Task: estimate the GW (G₀W₀@r2SCAN) result for C2H12F6N6Ti [C2/m] (biaxially strained by +2.4% in the (001) plane, cell otherwise fixed).
Answer: calculated E_gap 7.4 eV

Task: estimate the PBEsol result for Rb2CaSnTe4 [I-42m] (remark: without LO-TO splitting).
Answer: ω_max(Γ) 195 cm-1

Task: estimate the HISS+SOC result for C10H12N2O4 [P-1].
Answer: calculated E_gap 5.6 eV

Task: estimate the PBEsol result for NbNi3Te4 [P-43m].
Answer: cell parameter a 5.660 angstrom, ρ_calc 7.138 g/cm3 and mean nearest-neighbour distance 2.549 angstrom